{"compound": "Ni₂Cu₃Al₄In", "space_group": "#8", "method": "r2SCAN", "volume [Å³ per atom]": 14.0}
{"compound": "Ir₂Ni₅Ga", "space_group": "#69", "method": "r2SCAN", "volume [Å³ per atom]": 11.8}
{"compound": "Cs2CdNiF6", "space_group": "Fm-3m", "method": "LDA+U", "remark": "not the ground state", "volume [Å³ per atom]": 14.9}
{"compound": "LiTl₂GaF₆", "space_group": "#164", "method": "HSE06", "volume [Å³ per atom]": 16.0}
{"compound": "Bi2Sb2S3Te3", "space_group": "Pm", "method": "PET-OMat-S+D3(BJ) (machine-learned potential)", "volume [Å³ per atom]": 29.1}
{"compound": "CsLi₃Ta₃NbS₁₂", "space_group": "#148", "method": "MACE-MPA-0 (machine-learned potential)", "volume [Å³ per atom]": 20.6}
{"compound": "CaP₃ (calcium triphosphide)", "space_group": "#12", "method": "PET-OMat-S (machine-learned potential)", "volume [Å³ per atom]": 20.2}
{"compound": "MgYScPd₃", "space_group": "#139", "method": "HSE06", "volume [Å³ per atom]": 18.6}
{"compound": "Mn₂RuAl₅", "space_group": "#44", "method": "PBEsol", "volume [Å³ per atom]": 13.1}
{"compound": "Ga2Se5", "space_group": "C2/m", "method": "r2SCAN+D3(BJ)", "volume [Å³ per atom]": 24.9}
{"compound": "LaCuAl₃", "space_group": "#42", "method": "PBEsol", "volume [Å³ per atom]": 19.2}
{"compound": "YPdNiIn", "space_group": "F-43m", "method": "r2SCAN", "volume [Å³ per atom]": 18.1}